Computed values

According to PBEsol, the band of the O-H stretch of OH bonded to Hf (the higher in wavenumber of 2 such; one mode per cell) at the reacting site after the step Hf-O-H* + SiH(NMe2)3 → Hf-O-SiH(NMe2)2* + HNMe2 (earlier: HfCl4 binds at O-H and loses Cl as HCl, then H2O replaces the grafted group's Cl with OH, releasing HCl (three times)) on OH-terminated α-cristobalite SiO2(101) with 4.9 single Si-OH groups per nm² (cell area 1.6 nm²) (remark: the product may have lower forms) has a ⟨d⟩ of the stretching bonds of 0.967 Å.